Within DFT-HSE06, ordered Hf0.5Zr0.25Ti0.25O2 [P2/m, No. 10] (uniaxial strain ∥ [001]: +1.5%) is found to have a calculated smallest direct gap of 3.972 eV.
CuGaAsBr [I212121] was studied in PW91 (remark: doubtful: the gap is so narrow that the bands may be crossed or inverted), where its calculated smallest direct gap equals 0.283 eV.
Within B3LYP, Ba2CaO9Ti3 [P4/mmm, No. 123] is found to have a calculated smallest direct gap of 3.785 eV.
Within HSE06@PBE, HfSi4C5 [P3m1] is found to have a calculated smallest direct gap of 2.226 eV.